Hf<sub>2</sub>ZnCd (P4/mmm) was studied in LDA, where its mean Fermi velocity ⟨v<sub>F</sub>⟩ equals 3.722 10⁵ m/s.
CuGePTe (R3m) was studied in MS2, where its electronic density of states near the Fermi level (within about 0.2 eV) equals 0.301 states/eV per atom and its mean Fermi velocity ⟨v<sub>F</sub>⟩ equals 4.265 10⁵ m/s.
Within PBEsol, Ge<sub>5</sub>C<sub>3</sub> (R3m) is found to have an electronic density of states near the Fermi level (within about 0.2 eV) of 0.188 states/eV per atom.
Cu<sub>2</sub>PbGeCl<sub>6</sub> (R-3) was studied in r2SCAN+rVV10, where its calculated E<sub>g</sub> (direct) equals 2.199 eV.
CaCuZn (Imma) was studied in r2SCAN, where its volumetric mass density equals 5.104 g/cm^3, its average distance from each atom to its closest neighbor equals 2.831 Å, its cell length a equals 5.369 Å, its unit-cell parameter b equals 5.435 Å, its cell parameter along the c axis equals 7.539 Å and its avg. NN distance at the Cu site (6 neighbors) equals 2.695 Å.
MnIn (P6/mmm) was studied in r2SCAN+rVV10, where its magnetic moment per atom equals 1.83 μB/atom.
Ag3AuTeSe (R3) (+0.8% biaxial strain in the (0001) plane) was studied in r2SCAN, where its lowest zone-center optical phonon frequency (negative if imaginary) equals 41.34 cm^-1.
Within PBEsol, Cu<sub>3</sub>TaS<sub>3</sub>Se (R3m) is found to have a low-frequency dielectric constant of 7.0.